Calculated properties

At the r2SCAN level, Cd3Mg2S3Se2 (R3m, No. 160) shows a formation energy of -1.1 eV/atom.

At the rVV10 level, CuRhCa3 (Pmmn, No. 59) (remark: doubtful: it includes the strain energy of another functional's geometry) shows a formation energy of -0.3 eV/atom.

At the r2SCAN level, CrInScF6 (C2, No. 5) shows a formation energy of -3.1 eV/atom.

According to r²SCAN+D3(BJ), Ta2WTe4S2 (Cm) has a formation energy of -0.5 eV/atom.

At the r2SCAN level, CoIrSrO6 (P312, No. 149) shows a formation energy of -1.5 eV/atom.

At the PBEsol level, Sn2ZrTeSSe4 (Cm, No. 8) (remark: doubtful: it includes the strain energy of another functional's geometry) shows a formation energy of -0.6 eV/atom.

At the HSE06 level, BiSc3S6 (P2_1/m, No. 11) shows a formation energy of -1.7 eV/atom.

According to r2SCAN, MgGePAs (I2_12_12_1, No. 24) has a formation energy of -0.4 eV/atom.